| Formula | Symmetry | Method | Result |
|---|---|---|---|
| ThI2Br2 | C2/m | r²SCAN + spin-orbit coupling | valence spin splitting 0.00 meV; valence spin splitting coefficient α 0.00 eV Å; conduction spin splitting 0.00 meV; conduction spin splitting coefficient α 0.00 eV Å |
| LiYPtGe | F-43m | r²SCAN + spin-orbit coupling | valence spin splitting 54 meV; conduction spin splitting 0.00 meV |
| C13H9BCl3N | P-1 | r²SCAN + spin-orbit coupling | valence spin splitting 0.00 meV; valence spin splitting coefficient α 0.00 eV Å; conduction spin splitting 0.00 meV; conduction spin splitting coefficient α 0.00 eV Å |
| Sr2InNbO6 | C2/m | r²SCAN + spin-orbit coupling | valence spin splitting 0.00 meV; valence spin splitting coefficient α 0.00 eV Å; conduction spin splitting 0.00 meV; conduction spin splitting coefficient α 0.00 eV Å |